Computed values

Zr₃NbO₈ in I4/mmm, #139
functional: MACE-MPA-0 (machine-learned potential)
lowest optical phonon at the zone centre (negative if imaginary): -208.1 cm⁻¹

CdNa₂Se₂ in Ibam, #72, at the lattice parameters of Na₂ZnSe₂
functional: DFT-PBEsol
lowest optical phonon at the zone centre (negative if imaginary): 55.10 cm⁻¹
mean electronic relative permittivity: 5.568
long-wavelength refractive index (mean over directions): 2.360

HfSiC₂ in R3m, #160, ε = +1.5% along [1-100], all other strain components zero
functional: DFT-PBE
lowest optical phonon at the zone centre (negative if imaginary): 133.0 cm⁻¹
mean electronic relative permittivity: 11.74
long-wavelength refractive index (mean over directions): 3.426

Pb₂SSe in R-3m, #166, biaxially strained by -1.5% in the (0001) plane
functional: PET-MAD-S 1.6 (machine-learned potential)
lowest optical phonon at the zone centre (negative if imaginary): 47.17 cm⁻¹

GaAgO₂ in R-3m, #166, at the lattice parameters of AgInO₂
functional: PET-OMat-S+D3(BJ) (machine-learned potential)
lowest optical phonon at the zone centre (negative if imaginary): 71.36 cm⁻¹

CsCl-type HgLa in Pm-3m, #221, under biaxial strain of +3% in the (001) plane, other dimensions fixed
functional: DFT-PBEsol
lowest optical phonon at the zone centre (negative if imaginary): 64.51 cm⁻¹

willemite-II Si₃N₄, uniaxially strained by +2% along [111]
functional: DFT-PBEsol
lowest optical phonon at the zone centre (negative if imaginary): 271.2 cm⁻¹

anatase-type ZrO₂ in I4₁/amd, #141, biaxially strained by -3% in the (110) plane
functional: DFT-r2SCAN
lowest optical phonon at the zone centre (negative if imaginary): 104.9 cm⁻¹
mean electronic relative permittivity: 4.143
long-wavelength refractive index (mean over directions): 2.035
experimental value: unstrained ZrO2 (phase not stated): electronic permittivity = 4.8 (refractive index squared), refractive index = 2.13

TiSiO4 in Pnc2
functional: rigid-ion Morse (force field)
remark: doubtful: it relaxed to a cell whose proportions differ from the given one's by over 8%
lowest optical phonon at the zone centre (negative if imaginary): 166.5 cm⁻¹

Zn₂SeTe in P3m1, #156, under biaxial strain of +1.5% in the (11-20) plane, other dimensions fixed
functional: DFT (LDA)
lowest optical phonon at the zone centre (negative if imaginary): 46.06 cm⁻¹

hexagonal Li3P in P63/mmc, +3% biaxial strain in the (0001) plane
functional: DFT-PBEsol
lowest optical phonon at the zone centre (negative if imaginary): 119.2 cm⁻¹

FeNiTi2O6 in R3
functional: PET-OMat-S (machine-learned potential)
lowest optical phonon at the zone centre (negative if imaginary): 155.7 cm⁻¹

gamma-TiH in P4₂/mmc, #131, biaxially strained by +2.4% in the (001) plane
functional: DFT-r2SCAN
lowest optical phonon at the zone centre (negative if imaginary): 202.0 cm⁻¹

Zr₂AlLiO₆ in P4/mmm, #123
functional: rigid-ion Morse (force field)
lowest optical phonon at the zone centre (negative if imaginary): -280.2 cm⁻¹

W2MoO9 in Cmmm
functional: PET-OMAD-S (machine-learned potential)
lowest optical phonon at the zone centre (negative if imaginary): -305.2 cm⁻¹

BiCuTeCl₂ in Cmcm, #63
functional: optB88-vdW
lowest optical phonon at the zone centre (negative if imaginary): -42.26 cm⁻¹

WV in Cmmm, #65
functional: SevenNet-l3i5 (machine-learned potential)
lowest optical phonon at the zone centre (negative if imaginary): 157.4 cm⁻¹

ReMo₃S₈ in Imm2, #44
functional: GFN1-xTB (tight binding)
remark: doubtful: it relaxed to a cell whose proportions differ from the given one's by over 8%
lowest optical phonon at the zone centre (negative if imaginary): 18.19 cm⁻¹

HfBa₂O₄ in I4/mmm, #139, under 8 GPa pressure
functional: MACE-MPA-0 (machine-learned potential)
lowest optical phonon at the zone centre (negative if imaginary): 94.95 cm⁻¹

PbGe3 in Cmcm
functional: DFT-PBE
lowest optical phonon at the zone centre (negative if imaginary): 30.27 cm⁻¹

zinc-blende AlP, sheared by +1.12% between the [110] and [001] axes
functional: DFT (LDA)
lowest optical phonon at the zone centre (negative if imaginary): 439.0 cm⁻¹

BN, nanosheet, +1.2% uniaxial strain along the shortest lattice vector
functional: DFT-r2SCAN
lowest optical phonon at the zone centre (negative if imaginary): 829.8 cm⁻¹

ZnCdS₂ in P3m1, #156, at the lattice parameters of CdZnSe₂
functional: Stillinger-Weber (force field)
lowest optical phonon at the zone centre (negative if imaginary): 97.24 cm⁻¹

SnGeSi6 in P-42m, at 1 GPa
functional: GFN1-xTB (tight binding)
lowest optical phonon at the zone centre (negative if imaginary): 57.52 cm⁻¹